Simulation summary

PBE predicts that silver barium lanthanum sulfide (Ag5Ba2LaS6) (#12) has a computed band gap Eg of 1.45 eV. HSE06 predicts that KCdSb (P63/mmc) has a computed band gap Eg of 0.83 eV. HSE06 predicts that HgIn2S4 thiospinel has a computed band gap Eg of 1.50 eV. Measurements on it find a band gap of 2.0 eV (spinel). HSE06 predicts that magnesium beryllium iodide (MgBeI4) (#121) has a computed band gap Eg of 4.30 eV. r2SCAN+rVV10 gives LaOsTcO6 (P312) a computed band gap Eg of 1.35 eV. HSE06 predicts that FePS (#43) has a computed band gap Eg of 1.80 eV. Experiment gives FePS (arsenopyrite type, P21/c) a band gap of 0.25 eV (ceramic, thermal gap, from resistivity above 500 K, resistivity vs temperature). DD-RSH-CAM gives Ca(N3)2 (#97) a computed band gap Eg of 6.70 eV. GW (G₀W₀@r2SCAN) gives otavite (CdCO3) a computed band gap Eg of 5.65 eV. r2SCAN+U gives cobalt fluoride (Co4F13) (#71) a computed band gap Eg of 1.47 eV. HSE06 predicts that double perovskite Cs2LiLuCl6 has a computed band gap Eg of 6.72 eV. r2SCAN+U gives zinc nickel oxide (Zn3NiO4) (#8) a computed band gap Eg of 0.97 eV. r²SCAN gives cesium thallium fluoride (CsTl4F5) (#85) a computed band gap Eg of 3.63 eV. r²SCAN predicts that Ti4Nb3Ga2 (I4/mmm) has a computed band gap Eg of 0.00 eV. r2SCAN+U+rVV10 gives cesium potassium manganese fluoride (Cs2KMnF6) (#139) a computed band gap Eg of 1.72 eV. r2SCAN+rVV10 gives cesium copper gold sulfide (Cs2CuAuS2) (#12) a computed band gap Eg of 1.89 eV. HSEsol predicts that LaHS (#194) has a computed band gap Eg of 2.97 eV. HSE06 with spin-orbit coupling gives Pt3BrCl5 (#1) a computed band gap Eg of 2.22 eV. DD-r2SCANH with spin-orbit coupling gives NbIBr3 (#2) a computed band gap Eg of 1.56 eV. PBE predicts that Hf6CoGa2 (P-62m) has a computed band gap Eg of 0.00 eV. r²SCAN predicts that CaGaO2Cl (#12) has a computed band gap Eg of 4.54 eV. PBE gives orthorhombic TiNiSi a computed band gap Eg of 0.00 eV. DD-r2SCANH with spin-orbit coupling predicts that Zn2TiO4 (P4322) has a computed band gap Eg of 4.81 eV. Experiment gives Zn2TiO4 (cubic inverse spinel, Fd-3m) an optical gap of 3.56 eV (direct Tauc plot, phase assigned within multiphase powder, diffuse reflectance Tauc plot). r2SCAN+rVV10 gives TiPO3F3 (#146) a computed band gap Eg of 3.35 eV. r2SCANh predicts that RbMg8Se8Br (#44) has a computed band gap Eg of 3.58 eV.